Formula, Space group, Functional, Result, experiment
barium orthoborate, C2/c, DFT (r2SCAN), density 4.91 g/cm³; energy above competing phases -91 meV/atom; cohesive energy 6.26 eV/atom, -
holmium manganite, P63cm, DFT (r2SCAN), density 7.31 g/cm³; energy above competing phases -36 meV/atom, -
Ir2NiLi, Imm2, DFT (r2SCAN), density 14.76 g/cm³; energy above competing phases 35 meV/atom; cohesive energy 5.25 eV/atom; states at Fermi level 0.77 per eV per atom, -
HfK2Se3, Cmc21, DFT (PBE), density 4.09 g/cm³; energy above competing phases -125 meV/atom; cohesive energy 4.02 eV/atom, -
PdHfGe, F-43m, DFT (r2SCAN), density 10.46 g/cm³; cohesive energy 5.56 eV/atom, -
YThBi, P4/nmm, r2SCAN+rVV10, density 9.59 g/cm³; energy above competing phases 170 meV/atom; cohesive energy 5.00 eV/atom; states at Fermi level 0.71 per eV per atom, -
PuCs2F6, Fm-3m, r2SCAN+rVV10, density 5.34 g/cm³; cohesive energy 4.68 eV/atom, -
KRbCsSb, F-43m, r2SCAN+rVV10, density 3.85 g/cm³; energy above competing phases 2 meV/atom; cohesive energy 1.91 eV/atom, -
potassium tetrafluoroborate, R3m, DFT (r2SCAN), density 2.50 g/cm³, "KBF4 (avogadrite, Pnma): density 2.5 g/cm³"
Pa2AsSe, R-3m, DFT (r2SCAN), density 10.71 g/cm³; energy above competing phases 13 meV/atom; cohesive energy 5.81 eV/atom; states at Fermi level 1.52 per eV per atom, -
TiNaAs, P4/nmm, DFT (r2SCAN), density 3.85 g/cm³; energy above competing phases 99 meV/atom; cohesive energy 3.60 eV/atom; states at Fermi level 0.28 per eV per atom, -
Au9Rb4, R-3m, DFT (r2SCAN), density 10.32 g/cm³; cohesive energy 2.86 eV/atom; states at Fermi level 0.284 per eV per atom, -